According to PBEsol, Ni₆HfGe₄ (P-6m2, hexagonal) has a density of electronic states g(E) within roughly 0.4 eV on either side of the Fermi level of 0.502 states/eV per atom, a VRH shear modulus G of 61.99 GPa, a Young's modulus (Voigt–Reuss–Hill average) of 167.4 GPa, an elastic modulus C11 of 254.8 GPa, an elastic modulus C12 of 154.9 GPa and an elastic modulus C13 of 146.3 GPa.

According to r2SCAN, Y₄Au₄SiGe₃ (Cm, monoclinic) (+1.2% biaxial strain parallel to (010)) has a lattice constant a of 17.02 Å, a unit-cell parameter b of 4.340 Å, a length of lattice vector c of 7.688 Å, a mass per unit volume of 9.106 g/cc, a mean NN distance of 2.711 Å and a smallest first-neighbour distance of silicon of 2.517 Å.

At the TPSS level, Ta₂Sn₃S₃Se₇ (P3m1, trigonal) shows a computed electronic band gap of 0.00 eV.

At the HSE06 level, TaFeNi2 (P4/mmm) (remark: doubtful: it includes the strain energy of another functional's geometry) shows a formation energy per atom of -0.01 eV per atom.

At the PBEsol level, K₄Au₂PBi (Amm2, orthorhombic) (+2% [100] uniaxial strain, lateral dimensions fixed) shows a computed direct band gap of 0.940 eV.

At the PBEsol+SOC level, Sc₂CrNi₉ (P4/mmm, tetragonal) shows a density of electronic states g(E) within roughly 0.4 eV on either side of the Fermi level of 0.859 states/eV per atom, a max. atomic spin moment ms of 1.154 Bohr magnetons and a maximum magnitude of the site-projected orbital moment of 0.012 Bohr magnetons.

At the r2SCAN+D3(BJ)-ATM+SOC level, Pd₂AsTe (P-6m2, hexagonal) shows a density of electronic states g(E) within roughly 0.2 eV on either side of the Fermi level of 0.526 states/eV per atom and a Fermi-surface average of vF of 5.834 10⁵ m/s.

According to WC, Ni3Li (Pmm2) has a density of electronic states g(E) within roughly 0.2 eV on either side of the Fermi level of 1.148 states/eV per atom, a Fermi-surface average of vF of 2.012 10⁵ m/s, a spin polarisation of the electronic states near the Fermi level of -60.55 % and a max. atomic spin moment ms of 0.474 Bohr magnetons.

According to HSE06, NaCdPS₄ (I-4, tetragonal) has an electron band mass of 0.40 mₑ.

According to PBEsol, La2CoIr3B4C2 (P-4m2) has a density of electronic states g(E) within roughly 0.4 eV on either side of the Fermi level of 0.561 states/eV per atom and an energy relative to the ordered C222 structure of -2.478 meV per atom.

According to r2SCAN, Fe₆BSi₂ (P-62m, hexagonal) has an elastic modulus C13 of 147.3 GPa, an elastic modulus C33 of 266.7 GPa, an elastic modulus C44 of 138.2 GPa, a max. atomic spin moment ms of 2.495 Bohr magnetons, a Poisson's ratio νH in the Hill approximation of 0.282 and a longitudinal wave velocity of the polycrystalline aggregate of 7.041 km s⁻¹.

According to TASK, InBiSe₂ (R3m, rhombohedral) (+1.5% uniaxial strain parallel to [1-100]) has a computed electronic band gap of 0.75 eV.

According to LDA, PtNO₂F₆ (Cmmm, orthorhombic) (+1.6% [010] uniaxial strain, lateral dimensions fixed) has a net magnetization of 0.10 μB per atom.

At the mBEEF level, LaYNi4Si4 (Cmmm) shows a density of electronic states g(E) within roughly 0.2 eV on either side of the Fermi level of 0.654 states/eV per atom.

At the MVS level, CsHgTlCl₆ (P312, trigonal) (remark: doubtful) shows a hole conductivity effective mass (directional harmonic mean) of 5.584 mₑ.

At the DSH level, MgZnBiSbN₄ (Pc, monoclinic) (-1% biaxial strain parallel to (001)) shows a computed electronic band gap of 1.66 eV.

At the PBEsol level, CoNiAgCu (Pmm2, orthorhombic) shows a bulk modulus B of 171 GPa.

At the r2SCAN level, MgLi4P2 (P42/mnm) (remark: doubtful) shows a hole conductivity effective mass (directional harmonic mean) of 0.606 mₑ.

According to G0W0+BSE, hexagonal delafossite YCuO₂ (-1.5% biaxial strain parallel to (0001)) has a median ħω of optical transitions of 5.969 eV.

At the LDA level, RePt3 (P63/mmc) (remark: doubtful) shows a density of electronic states g(E) within roughly 0.2 eV on either side of the Fermi level of 0.944 states/eV per atom.

According to PBEsol, Ag₇Al₂ (P-3m1, trigonal) has a V/N of 16.3 Å³/atom.

According to SevenNet-0 (machine-learned potential), HfAuCuIn (F-43m, cubic) has an elastic modulus C11 of 137.6 GPa, an elastic modulus C12 of 143.8 GPa and an elastic modulus C44 of 18.54 GPa.

According to rVV10, C₁₀H₁₄O₄Pt (P-1, triclinic) (remark: doubtful) has a hole conductivity effective mass (directional harmonic mean) of 2.429 mₑ.

At the PET-OMat-S (machine-learned potential) level, SrTeWO₆ (P3, trigonal) shows a lowest zone-center optical phonon frequency (negative if imaginary) of 101.4 cm^-1.

According to HSE06, Hf2TaSi2Ge (Cmmm) has a density of electronic states g(E) within roughly 0.2 eV on either side of the Fermi level of 0.385 states/eV per atom.

According to r2SCAN, L12 PdCu₃ has a bulk modulus B of 169 GPa.

At the PET-OMat-S (machine-learned potential) level, K₂PbHfSe₄ (P2/m, monoclinic) shows a V/N of 29.6 Å³/atom.

At the LDA level, Ta₃TiV₂Pt₂ (I4mm, tetragonal) shows a density of electronic states g(E) within roughly 0.2 eV on either side of the Fermi level of 0.914 states/eV per atom.

At the HISS level, CS₂ (P4₂/mnm, tetragonal) (pressurized to 4 GPa) shows an electron band mass of 0.70 mₑ.

According to r2SCAN, LuCu₆S₈ (Fm-3m, cubic) has a formation energy per atom of -0.46 eV per atom.

At the r2SCAN level, FeCoC (P2/m, monoclinic) (UUDD spin arrangement) shows a net magnetization of 0.00 μB per atom.

At the BEEF-vdW level, MnPb₃O₈ (R-3m, rhombohedral) (remark: doubtful: it relaxed to a cell whose proportions differ from the given one's by over 8%) shows a net magnetization of 0.25 μB per atom.